Computed values

formula  symmetry  case  method  remark  magnetic moment per atom [Bohr magnetons per atom]
CrLa$_{2}$O$_{7}$Zn$_{2}$  P-42$_{1}$m, #113  -  PBE+U  -  0.17
perovskite F$_{3}$MnRb  -  biaxial ε$_{∥}$ = +0.8%, (001) plane  r2SCAN  -  0.00
trigonal WReS₃Se  P3m1, #156  -  vdW-DF-C09  -  0.06
Ruddlesden-Popper F$_{7}$K$_{3}$Ni$_{2}$  -  -  PBE+U  -  0.00
ReNbMo2S8  P-6m2  -  PBE  -  0.04
BaMnSb2  I4/mmm  -0.75% uniaxial strain along [110]  PBEsol  -  0.00
ZrNbMn  Imma  -1.6% uniaxial strain along [001]  PBE  -  0.08
AsFe$_{2}$I  -  sheet, uniaxial ΔL/L$_{0}$ = +1% along the in-plane direction orthogonal to a shortest lattice vector  rVV10  -  1.27
CrCl3  -  sheet, on the lattice of CrBr3  RPBE  -  0.75
Fe$_{2}$NiPdPt$_{2}$  Cm, #8  uniaxially strained by +3.6% along [100], zero transverse strain  LDA  -  1.21
Ni$_{3}$O$_{6}$Te  R3, #146  -3% biaxial strain parallel to (0001), zero out-of-plane strain  SCAN  -  0.20
BHg$_{3}$V$_{5}$  P6$_{3}$/mcm, #193  -  PBE  -  0.00
Cl$_{8}$Li$_{6}$Ni  Fm-3m, #225  -  LDA  -  0.13
Mn3Co6Ga2Sn  P-3m1  -  PBE  doubtful  0.53
Co$_{2}$IrRh  Cm, #8  +1% uniaxial strain parallel to [010]  TPSS  -  0.72
MnAl4  Im-3m  -  PBE  -  0.00
C$_{2}$CrN$_{3}$Zr$_{4}$  I4/mmm, #139  in the unit cell of Zr$_{4}$TiC$_{2}$N$_{3}$  r2SCAN  doubtful: two programs disagree under PBEsol  0.28
Cu$_{6}$FeGeS$_{8}$  F-43m, #216  -  PBE  -  0.16
cubic K2ReBr6  Fm-3m  -  revTPSS  not the ground state  0.33
FeSc$_{2}$Se$_{4}$  Fd-3m, #227  -  PBE  -  0.57
NiSbZr  Pnma, #62  -  PBE  -  0.00
FeMnNi$_{3}$Pd$_{3}$  P-4m2, #115  +2% biaxial strain parallel to (001), zero out-of-plane strain  PBEsol  -  1.23
Hf$_{2}$O$_{8}$TiV  P-42m, #111  -  PBEsol+U  -  0.08
LaMn3In6  P21/m  -  PBE  -  0.00
Co4N  Pm-3m  on the lattice of Mn4N  WC  -  1.23
AsCaCr$_{2}$P  I4mm, #107  -  PW91  -  0.51
CoFe$_{2}$Ni  P4/mmm, #123  P = 2.5 GPa  PBEsol  -  1.93
RuCu3  Fm-3m  -  r2SCAN  -  0.42
Co$_{2}$PdPt  Pmmm, #47  -  PBEsol  -  1.14
CuTi  Pm-3m  on the lattice of CuZr  PBEsol  -  0.46
AuFe$_{6}$Pt  P4/mmm, #123  +1.5% uniaxial strain parallel to [110]  AM05  -  2.03
VTaSe4  P-6m2  -  PBE+rVV10L  -  0.15